DFT results

rhombohedral PtTeY₂(101̄0) (space group R3̄m, no. 166), 10.6 Å thick film by DFT (PBEsol) → N(E) within ~0.2 eV of EF 0.546 states/eV per atom
tetragonal Mo₂RhV₃ (space group P4/mmm, no. 123) by SG4 → N(E) within ~0.2 eV of EF 0.846 states/eV per atom
tetragonal AlFe₂(110) (space group I4/mmm, no. 139), 10.1 Å thick film by DFT (PBEsol) → N(E) within ~0.2 eV of EF 0.943 states/eV per atom, spin polarisation near the Fermi level -2.01 %, maximum site-projected spin moment 2.081 Bohr magnetons
ZrInSeS (space group R3m), (11-20) surface, 3.6 Å film by hybrid DFT (HSE06) → N(E) within ~0.2 eV of EF 0.327 states/eV per atom
tetragonal Cu₂La₃Zn(110) (space group P4/mmm, no. 123), 10.3 Å thick film by vdW-DF3-opt2 → N(E) within ~0.2 eV of EF 1.117 states/eV per atom
tetragonal CoMn₂Ni (space group I4̄m2, no. 119) by hybrid DFT (HSE06) → N(E) within ~0.2 eV of EF 0.360 states/eV per atom, spin polarisation near the Fermi level -42.73 %, maximum site-projected spin moment 3.788 Bohr magnetons
orthorhombic Al₆CoRh₂Ru₃(001) (space group Immm, no. 71), 18.8 Å thick film by r²SCAN+rVV10 → N(E) within ~0.2 eV of EF 0.335 states/eV per atom
trigonal Al₃CoCu₂(112̄0) (space group P3m1, no. 156), 6.8 Å thick film by r²SCAN+rVV10 → N(E) within ~0.2 eV of EF 0.425 states/eV per atom, maximum site-projected spin moment 1.658 Bohr magnetons